* orthorhombic ScB5P6 [Amm2, no. 38]: PET-OMAD-S (machine-learned potential) (remark: doubtful: it includes the strain energy of another functional's geometry) formation energy per atom 0.18 eV per atom
* WNbV2O8 [Cmmm]: DFT-LDA formation energy per atom -2.71 eV per atom